Computed values

Formula & Symmetry & Functional & Result \\
\hline
trigonal CaAu2Zn2In & P-3m1, trigonal & r2SCAN meta-GGA & shear modulus 29.3 GPa; Young's modulus 77.2 GPa; Poisson ratio 0.32; density 9.39 g/cm³; hydrostatic bulk modulus 60.8 GPa; universal anisotropy index 0.81 \\
ScHfAu6 & C2/m & r2SCAN meta-GGA & permittivity at 633 nm (ε1) -3.1; permittivity at 633 nm (ε2) 11 \\
orthorhombic LaSi3 & Cmcm, orthorhombic & r2SCAN meta-GGA & mean Bader basin volume (La) 22.1 Å³; mean Bader basin volume (Si) 21.3 Å³ \\
TbCr6Ge6 & Amm2 & r2SCAN meta-GGA & bulk modulus 83 GPa \\